Calculated properties

Sc3Ti13C8 [R-3m, rhombohedral] by DFT (r2SCAN) → shear modulus 78 GPa, Young's modulus 196 GPa
Mg2GeSeBr2Cl2 [P3m1, trigonal] by DFT (r2SCAN) → shear modulus 9 GPa, Young's modulus 23 GPa
Ni3GeSi5 [P3m1, trigonal] by DFT (r2SCAN) → shear modulus 55 GPa, Young's modulus 146 GPa
HgIn6Te4 [P-1, triclinic] by r2SCAN+rVV10 → shear modulus 12 GPa, Young's modulus 32 GPa